Ba(OH)Cl [Pnma] by r2SCAN → electrons per atom (filled shells, Cl 3p) 5.8, band centre from the valence band top (filled shells, Cl 3p) -1.33 eV
Ti4Ir5In [P4/mmm] by r2SCAN → electrons per atom (filled shells, In 5p) 2.3, band centre from the Fermi level (filled shells, In 5p) -4.89 eV
Nb₂Se₂ICl [#44] by r²SCAN+rVV10 → electrons per atom (filled shells, Cl 3p) 5.4, band centre from the valence band top (filled shells, Cl 3p) -4.79 eV
intermetallic HfCr₂Ga₄ [#139] by r2SCAN → electrons per atom (filled shells, Ga 4p) 2.3, band centre from the Fermi level (filled shells, Ga 4p) -4.17 eV